Compound, Case, Method, Remark, Result
clean amorphous InGaZnO₄ surface, "surface Zn atom (bonded to 4 O; 1.6 Å below the adsorbate-free surface's top heavy atom) beside the adsorbed product of the step Ta(NMe2)5 → Ta(NMe2)4* + NMe2*, θ = 0.86 nm⁻²", r²SCAN ΔSCF on r²SCAN+rVV10 geometries, "its lab check passed, but had no case like this; one small patch, and a learned potential made the glass; the product may have lower forms", Zn 2p3/2 CLS relative to the substrate component -0.10 eV; initial-state Zn 2p3/2 chemical shift referenced to the substrate signal -0.08 eV; final-state term of ΔEB(Zn 2p3/2) relative to the substrate peak -0.02 eV
hydroxylated wurtzite ZnO(0001) (5.6 bridging OH/nm²), "surface Zn atom (bonded to 4 O; 1.2 Å below the adsorbate-free surface's top heavy atom; one of 3 alike) beside the adsorbed product of the step O-H* + WF6 → O-WF5* + HF, θ = 0.92 nm⁻²", PBEsol ΔSCF on r²SCAN+rVV10 geometries, "its lab check passed, but had no case like this; the slab has an unscreened polarization field; the slab's own field lowers the top's lines by roughly 0.2 eV against the substrate's; the product may have lower forms", Zn 2p3/2 CLS relative to the substrate component 0.47 eV